Computed values

We ran HSE06 on F6 Hg1 Na1 Rb2 in I4/m and found that its calculated minimum direct band gap is 1.49 eV and its calculated energy gap including spin-orbit interaction is 1.43 eV.
We ran HSE06 on B2 H14 N2 Ra1 in Pnc2 and found that its calculated minimum direct band gap is 6.89 eV, its calculated energy gap including spin-orbit interaction is 6.83 eV and its calculated minimum direct band gap with spin-orbit coupling is 6.83 eV.
We ran HSE06 on cinnabar-type HgSe in P3₂21 and found that its calculated minimum direct band gap is 1.49 eV, its calculated energy gap including spin-orbit interaction is 1.40 eV and its calculated minimum direct band gap with spin-orbit coupling is 1.42 eV. Experiment gives HgSe (F-43m) a band gap of 0.0 eV (zero-gap material).
When Fe5O8 in C2/m is calculated with HSE06, the calculated minimum direct band gap is 1.68 eV.